{"compound": "(100)-oriented Si slab with a 2×1 reconstruction and every dimer atom singly terminated by Br", "system": "one impact of a neutral 75 eV Ar atom, normal incidence, aimed 0.1 Å from the highest atom (Br), path passing 0.10 Å from Br 2.1 Å above the top and 0.70 Å from Si at the top, slab at 0 K, depth below the host's highest atom (negative above)", "method": "r2SCAN molecular dynamics", "remark": "the slab is thin for this impact; one trajectory, not a mean", "instantaneous depth of the bombarding particle 25 fs into the trajectory [Å]": -3.53, "instantaneous depth of the bombarding particle 33.2 fs into the trajectory [Å]": -4.10, "instantaneous depth of the bombarding particle 42.1 fs into the trajectory [Å]": -4.73}
{"compound": "bare Ru(0001) slab", "system": "C atom (in C7H9; bonded to 2 H and 2 C) of the adsorbed product of the step Ru(EtCp)2 → Ru(EtCp)* + EtCp*, surface coverage 0.99 nm⁻²", "method": "r2SCAN on r2SCAN+rVV10 geometries", "remark": "the product may have lower forms", "Bader effective charge of carbon in the ground state [e]": 0.04, "Bader charge of C with the core hole (hole charge included) [e]": -1.07, "number of electrons gained by the adsorbate on core-hole formation from Bader analysis, which overestimates the charge transfer": 0.68}
{"compound": "monoclinic zirconium oxide", "space_group": "#14", "system": "Sc on the Zr site paired with Cl on the O site, charge 0, on the O site with 3 Zr at 2.05 to 2.16 Å, atom: Cl with 1 Sc at 2.39 Å, 4 Zr at 2.43 to 3.30 Å and 8 O at 2.67 to 3.00 Å, part of the defect", "method": "r2SCAN ΔSCF", "remark": "such values missed their lab check, which had only other elements", "Cl 2p XPS chemical shift vs. Cl on the O site (q = +1) [eV]": -0.35, "Cl 2p BE shift due to initial-state effects, relative to the Cl-on-O defect at q = +1 [eV]": -0.38, "Cl 2p XPS shift due to final-state effects (referenced to chlorine substituting for oxygen in the +1 charge state) [eV]": 0.03}
{"compound": "vanadium disilicide", "space_group": "#180", "system": "B interstitial migration, highest saddle point along the three-dimensional migration path, B adjacent to 3 Si and 3 V", "method": "r2SCAN", "lower local-mode energy ħω_⊥ of boron transverse to the path (frozen host) [meV]": 43, "ħω of B (stiffer of two modes perpendicular to the path, fixed host) [meV]": 132}
{"compound": "boron nitride", "space_group": "#216", "system": "Cu on the B site, charge +1, spin 3/2, about Td symmetry, nucleus: N with 3 B at 1.54 Å and 1 Cu at 1.80 Å, 1.8 Å from the atom with the most spin, mean of 4 alike", "method": "r2SCAN on HSE06 geometries", "remark": "in a test radical the isotropic part was over 25% off the all-electron value", "¹⁴N Fermi contact hyperfine constant [MHz]": 8.16, "axial part b of the ¹⁴N hyperfine interaction (A∥ = a_iso + 2b) [MHz]": 5.97}
{"compound": "Ti2AlN", "space_group": "P63/mmc", "system": "Ge migration by the vacancy mechanism, on Al's site, paired with a vacancy of Al", "method": "PBEsol on r2SCAN geometries", "remark": "not checked against measurements; activation energies built on it missed their lab check", "migration energy in the (001) plane [eV]": 0.80, "highest saddle-point energy for solute jumps, relative to the most stable solute–vacancy pair [eV]": 0.61}
{"compound": "a shorted capacitor of wurtzite Al0.86B0.14N (0001) between Cu(111) electrodes", "system": "8 cation planes thick, ordered alloy with zigzag chains of the rarer cation, fcc Cu strained to fit the film, abrupt single-domain model, planes counted from the interface that the polarization points away from", "method": "r2SCAN+rVV10", "remark": "not checked against measurements; the electrode is strained by up to 6.1%", "out-of-plane polar cation–anion displacement in cation layer 1 [Å]": 0.54, "out-of-plane polar cation–anion displacement in cation layer 2 [Å]": 0.55, "out-of-plane polar cation–anion displacement in cation layer 3 [Å]": 0.55, "out-of-plane polar cation–anion displacement in cation layer 4 [Å]": 0.55, "out-of-plane polar cation–anion displacement in cation layer 5 [Å]": 0.55, "out-of-plane polar cation–anion displacement in cation layer 6 [Å]": 0.55}
{"compound": "SiHCl3* dissociation to SiCl3* and H* on the Ni/Si-terminated NiSi(111) surface at a preadsorbed CH2CHCH2 coverage of 1.7 nm⁻²", "system": "cell cross-section 1.16 nm^2", "method": "harmonic transition-state theory on r2SCAN+rVV10//rev-vdW-DF2", "remark": "the same calculation in rev-vdW-DF2 missed its lab check on clean surfaces' barriers; any barrier to entering the layer is left out; may be too fast, as any rise to the separated fragments isn't counted", "decadic logarithm of the reactive sticking coefficient at 300 °C in the absence of blocking by the layer": -1.3}